Computed values

At the optB88-vdW on rev-vdW-DF2 geometries level, an ordered monolayer of the carboxylic acid C13H26O2 (R-COOH → RCOO* + H*, R = dodecyl, H* on a surface anion) on pristine (0001) face of the α polymorph of Al₂O₃ (3.41 molecules per nm², 2 per cell) (remark: not checked against measurements) shows a reaction energy per molecule (from the uncoated surface and the gas, negative if favourable) of -3.75 eV.
According to r2SCAN+rVV10 on rev-vdW-DF2 geometries, an ordered monolayer of the thiol C11H24S (R-SH → RS* + ½ H2, R = undecyl) on clean Cu(111) (4.55 molecules per nm², 1 per cell) (remark: not checked against measurements; without the metal adatoms that real thiolates bind) has a reaction energy per molecule (from the uncoated surface and the gas, negative if favourable) of -2.17 eV.
At the rev-vdW-DF2 level, an ordered monolayer of the phosphonic acid C2H7O3P (R-PO(OH)2 → RPO3H* + ½ H2, R = ethyl) on clean Mo(110) (3.58 molecules per nm², 1 per cell) (remark: not checked against measurements) shows a reaction energy per molecule (from the uncoated surface and the gas, negative if favourable) of -2.79 eV, a reaction energy per area (from the uncoated surface and the gas, negative if favourable) of -10.0 eV/nm² and a work function of the uncoated surface of 4.85 eV.
At the rev-vdW-DF2 level, an ordered monolayer of the thiol C10H5F17S (R-SH → RS* + H*, R = 1H,1H,2H,2H-perfluorodecyl, H* on a surface anion) on clean (001) surface of monoclinic WO₃ (3.69 molecules per nm², 2 per cell) (remark: not checked against measurements; protons moved, so the layer isn't quite the equation's product) shows a reaction energy per molecule (from the uncoated surface and the gas, negative if favourable) of -1.62 eV and a reaction energy per area (from the uncoated surface and the gas, negative if favourable) of -6.0 eV/nm².
According to BEEF-vdW on rev-vdW-DF2 geometries, an ordered monolayer of the carboxylic acid C9H18O2 (R-COOH → RCOO* + ½ H2, R = octyl) on bare Ru(0001) (4.54 molecules per nm², 2 per cell) (remark: not checked against measurements) has a reaction energy per molecule (from the uncoated surface and the gas, negative if favourable) of -1.47 eV and a work function of the uncoated surface of 5.23 eV.
According to optB88-vdW on rev-vdW-DF2 geometries, an ordered monolayer of the phosphonic acid C12H27O3P (R-PO(OH)2 → RPO3H* + H*, R = dodecyl, H* on a surface anion) on bare monoclinic HfO2(001) (2.53 molecules per nm², 2 per cell) (remark: not checked against measurements; protons moved, so the layer isn't quite the equation's product; includes a rearrangement of the surface) has a reaction energy per molecule (from the uncoated surface and the gas, negative if favourable) of -5.04 eV.
At the optB88-vdW on rev-vdW-DF2 geometries level, an ordered monolayer of the thiol C12H23F3S (R-SH → RS* + ½ H2, R = 12,12,12-trifluorododecyl) on clean W(110) (4.72 molecules per nm², 1 per cell) (remark: not checked against measurements) shows a reaction energy per molecule (from the uncoated surface and the gas, negative if favourable) of -3.71 eV.
At the r2SCAN+rVV10 on rev-vdW-DF2 geometries level, an ordered monolayer of the carboxylic acid C5H10O2 (R-COOH → RCOO* + H*, R = butyl, H* on a surface anion) on bare anatase TiO2(101) (2.58 molecules per nm², 1 per cell) (remark: not checked against measurements) shows a reaction energy per molecule (from the uncoated surface and the gas, negative if favourable) of -1.78 eV.